[ωB97X-D3(BJ)] gaseous FeI2(CO)3, name: tricarbonyldiiodoiron (remark: a ground state's spin is unsure): ∠(C–Fe–I)_max = 103 degrees, θ_I-Fe-I = 154 degrees
[ωB97X-D3(BJ)] gaseous FeI(CO)4⁻, singlet, anion of: tetracarbonyliodoiron: ∠(C–Fe–I)_max = 180 degrees